r2SCAN meta-GGA predicts that garnet-type Cd3Sc2Ge3O12 has an electron effective mass of 0.34 m_e.
r2SCAN meta-GGA predicts that BaNiIn4 (Pmma, #51) has an interband ε2 (0.5 eV) of 38, an interband ε2 (0.75 eV) of 37, an interband ε2 (1 eV) of 45, an interband ε2 (1.25 eV) of 38, an interband ε2 (1.5 eV) of 32 and an interband ε2 (2 eV) of 24.